When the (11-20) facet of HfSe in #187 (7.0 Å thick) is calculated with DFT-LDA (remark: doubtful), the near-Fermi-level density of states (DOS, window half-width ≈ 0.2 eV) is 0.508 states/eV per atom.
We ran DFT (PBEsol) on the (001) facet of Au2AgSn in #63 (12.3 Å thick) and found that its specific surface energy is 0.63 J/m^2.
We ran PBE+D3(BJ) on a sheet of beta-GaS in P63/mmc (4 layers) and found that its electron effective mass is 0.50 m_e.
When HfZrSn2S8 in #21 is calculated with r2SCAN meta-GGA, the electron effective mass is 0.60 m_e.
We ran DFT-LDA on the (010) facet of ordered Hf0.5Zr0.5O2 in #7 (10.1 Å thick) (remark: doubtful: it includes the strain energy of another functional's geometry) and found that its specific surface energy is 2.19 J/m^2.
We ran DFT (PBE) on a sheet of MoSTe (remark: doubtful) and found that its ionization potential is 5.88 eV.
We ran DFT (PBE) on ordered NiGe0.5Si0.5 in #11 and found that its unit cell dimension a is 5.293 Å, its unit cell dimension b is 3.402 Å, its lattice parameter c is 5.768 Å, its mass density is 6.974 g/cm3, its average nearest-neighbor distance ⟨d_NN⟩ is 2.316 Å and its interaxial angle β in the conventional cell is 90.08 degrees.
In the lab, the (110) surface of GaSb (F-43m) shows an electron affinity of 4.06 eV (single crystal, (110) face, photoelectric threshold minus gap). We ran r2SCAN+D3(BJ) on the (110) facet of GaSb (gallium antimonide) (8.8 Å thick) and found that its electron affinity is 4.04 eV.
When Sn2GeSiO8 in P-1 is calculated with MACE-MPA-0+D3(BJ) (machine-learned potential), the volume is 10.4 Å³/atom.
When Gd8O8SeS3 in #164 is calculated with DFT (PBE), the magnetic moment is 2.80 μB per atom.
When Se substituting for As in a sheet of As (under +2% of biaxial strain in its plane, 1 in 32) is calculated with HSE06+D3(BJ), the electron affinity is 3.81 eV.
We ran PBE+D3 on C substituting for N (site 1 of 4) in Mg2GeSiN4 in Pc (1 in 16) (remark: doubtful: it includes the strain energy of another functional's geometry) and found that its substitutional energy is 4.15 eV.